Task: estimate the B3LYP-D4/C-PCM result for the fourth intermediate in the aqueous cleavage of the Si-N bond of Si(NH2)3-NHSiH3 (a cluster model of silicon nitride) by water (helped by H2SO4) (3 further explicit waters, etchant at 1 mol/L, its parts already together, associative path; at this point: adduct).
Answer: Si-N distance (bond to the leaving group) 1.773 Å

Q: What does PBE0-D3(BJ)/SMD//B3LYP-D4 with no outer waters give for the aqueous conversion of [Co(NO2)(H2O)4]⁺ (distorted octahedral, quartet, ligand bound by 2 O) to [Co(NO2)(H2O)5]⁺ (octahedral, quartet, ligand bound by 1 N) (balanced by liquid water; ligand, in any protonation state: nitrite) (remark: not checked against measurements)?
A: The standard Gibbs energy change at 25 °C is 3.8 kJ/mol.

Task: estimate the r²SCAN+rVV10//rev-vdW-DF2 result for the loss of one H atom from adsorbed CH₃NCH₂ to the Mo(110) surface, leaving CH₃NCH* and H* (remark: not checked against measurements).
Answer: reaction energy (each species adsorbed separately) -0.75 eV

Task: estimate the DD-RSH-CAM result for H on As's site in zinc-blende GaAs (F-43m) (remark: spin-orbit coupling matters here, and is left out).
Answer: transition level above valence band (+2/0) 0.52 eV, transition level below conduction band (+2/0) 1.05 eV, transition level above valence band (0/-2) 1.09 eV and transition level below conduction band (0/-2) 0.48 eV

Q: What does PBE0-D3(BJ)//ωB97X-D3(BJ) give for dissociative electron capture by gaseous NFBr to give NF + Br⁻ (remark: not checked against measurements)?
A: The thermochemical threshold energy at 0 K is -1.73 eV.

Task: estimate the transition-state theory on optB88-vdW//r²SCAN+rVV10 (no better than guessing on published processes) result for the initial uptake of tetrakis(dimethylamido)hafnium after the inhibitor acetylacetone (enol) (100 Pa; a full layer wherever it stays) on TiN(100) (bare) versus OH-terminated a-HfO₂ at 6.7 per nm² (p_precursor = 10 Pa) (remark: r2SCAN+rVV10 missed its lab check on sticking probabilities; first steps on ideal surfaces, not a film's selectivity; one patch of a glass that a learned potential made; the limits are for a further step that takes 1 s or no time; this approach missed its lab check on selectivity; uptake on HfO2 may be too low; uptake on TiN(100) may be too low).
Answer: lower limit of log10 of the uptake rate on TiN(100) over that on HfO2 (150 °C) -33.3, lower limit of log10 of the uptake rate on TiN(100) over that on HfO2 (250 °C) -27.1, lower limit of log10 of the uptake rate on TiN(100) over that on HfO2 (350 °C) -22.9, upper limit of log10 of the uptake rate on TiN(100) over that on HfO2 (150 °C) -27.2, upper limit of log10 of the uptake rate on TiN(100) over that on HfO2 (250 °C) -19.5 and upper limit of log10 of the uptake rate on TiN(100) over that on HfO2 (350 °C) -15.8

Task: estimate the LAK on r²SCAN geometries result for a Ga atom (bonded to 4 O at 1.84 to 1.94 Å) in amorphous phase of InGaZnO₄ (3 K/ps quench) (pristine structure from quench run 4) (remark: such values missed their lab check; a learned potential made the glass).
Answer: quadrupole coupling C_Q of ⁷¹Ga 17.2 MHz

Task: estimate the a collision-limit estimate on r²SCAN-D4//PBE0-D3(BJ) result for the gas-phase reaction Ta(SiH3)F4 → TaF4 + SiH3 (remark: not checked against measurements).
Answer: log10 of an upper bound on the high-pressure rate constant in s⁻¹ (200 °C) -5.3, log10 of an upper bound on the high-pressure rate constant in s⁻¹ (300 °C) -1.2 and log10 of an upper bound on the high-pressure rate constant in s⁻¹ (400 °C) 1.7

Task: estimate the transition-state theory on rev-vdW-DF2//r²SCAN+rVV10 result for the reaction O-H* + PCl3 → O-PCl2* + HCl on dehydrated a-SiO₂ (1.4 free OH nm⁻², strained and exposed Si) (surface cell area 1.45 nm², p = 10 Pa) (remark: this method missed its lab check on sticking probabilities; one patch of a glass that a learned potential made; the slab has a lower form; with estimated vibrations).
Answer: log10 of the rate constant of the reaction from the adsorbed state in s⁻¹ (250 °C) -0.6

Task: estimate the PBEsol + Boltzmann transport with electron-phonon scattering result for MoPt2-type Pt₂W (cell setting with a < b < c) (remark: the same calculation in r2SCAN missed its lab check on Hall coefficients for a constant mean free path; so anisotropic that a polycrystal's value can lie far from the mean).
Answer: ordinary weak-field Hall coefficient at 295 K (negative if electron-like) (field along a) 3.82 ×10⁻¹⁰ m³/C, ordinary weak-field Hall coefficient at 295 K (negative if electron-like) (field along b) 1.97 ×10⁻¹⁰ m³/C, ordinary weak-field Hall coefficient at 295 K (negative if electron-like) (field along c) 3.28 ×10⁻¹⁰ m³/C, ordinary weak-field Hall coefficient at 295 K (negative if electron-like) (averaged over directions) 3.02 ×10⁻¹⁰ m³/C and phonon-limited Hall mobility at 295 K (from the means over directions) 22 cm²/(V s)

Q: What does harmonic transition-state theory on optB88-vdW//rev-vdW-DF2 give for the reaction Rh(cyclo[CCH2CH2CHCHCH2CH2CH])(acac)* → Rh(acac)* + cyclo[CCH2CH2CHCHCH2CH2CH]* on Rh(211) (acac: acetylacetonate) (remark: the same calculation in rev-vdW-DF2 missed its lab check on barriers; the barrier may be far too high, as the path may not begin at the reactant's lowest pose; DFT didn't follow the whole path)?
A: The log10 of the forward rate constant in s⁻¹ (200 °C) is 7.2, the log10 of the forward rate constant in s⁻¹ (300 °C) is 8.6, the log10 of the forward rate constant in s⁻¹ (400 °C) is 9.5 and the log10 of the backward rate constant in s⁻¹ (300 °C, per site at unit coverages) is 5.5.

Task: estimate the DFT-r2SCAN result for Rh diffusion by exchange with a vacancy in cubic scandium trialuminide (Pm3̄m, no. 221) (on the Al sublattice, in a pair with one Al vacancy) (remark: not checked against measurements).
Answer: solute-vacancy binding energy (positive if they attract) -0.12 eV

Task: estimate the r²SCAN-D4//ωB97X-D3(BJ) result for ion-pair production in the gas phase (e + H₂CN → HCN⁺ + H⁻ + e) (parent molecule: methaniminyl radical) (remark: not checked against measurements).
Answer: thermochemical threshold energy at 0 K 14.07 eV

Task: estimate the r²SCAN+rVV10 result for one H2 molecule in fluorinated silica glass (SiOF) at 7 at.% F (simulated as Si₃₆F₈O₆₈) (static geometry at the minimum-energy site of one simulation cell, centre 3.13 Å from the closest atom of the guest-free glass, closest contact H···O = 2.92 Å) (remark: the glass is a bond-switching model).
Answer: harmonic wavenumber of the guest with the glass held still (highest mode) 4350 cm-1, harmonic wavenumber of the guest with the glass held still (2nd highest mode) 230 cm-1, harmonic wavenumber of the guest with the glass held still (3rd highest mode) 170 cm-1 and harmonic wavenumber of the guest with the glass held still (4th highest mode) 150 cm-1

Q: What does harmonic transition-state theory on r²SCAN+rVV10//rev-vdW-DF2 give for the CoCl* + H* → Co* + HCl* step on the Si-terminated (111) facet of CoSi₂ (remark: the same calculation in rev-vdW-DF2 missed its lab check on barriers)?
A: The log10 of the forward rate constant in s⁻¹ (200 °C, per site at unit coverages) is 0.3, the log10 of the forward rate constant in s⁻¹ (300 °C, per site at unit coverages) is 2.6, the log10 of the forward rate constant in s⁻¹ (400 °C, per site at unit coverages) is 4.3 and the log10 of the backward rate constant in s⁻¹ (300 °C, per site at unit coverages) is 10.5.

Q: What does scalar-relativistic r²SCAN give for a two-atom system of uncharged Fe and Ag in free space (lowest-lying electronic state obtained)?
A: The highest occupied orbital energy (1.3 Å apart) is -4.05 eV, the highest occupied orbital energy (1.4 Å apart) is -3.40 eV, the highest occupied orbital energy (1.5 Å apart) is -3.85 eV, the highest occupied orbital energy (1.6 Å apart) is -3.95 eV, the highest occupied orbital energy (1.8 Å apart) is -4.08 eV and the highest occupied orbital energy (2 Å apart) is -3.43 eV.